cubic ordered Zn₀.₅Cd₀.₅In₂O₄ (space group #216) / DFT-LDA (remark: doubtful: it includes the strain energy of another functional's geometry) / CdIn₂O₄–ZnIn₂O₄ mixing energy (Fd3̄m endmembers as reference) 11.21 meV per atom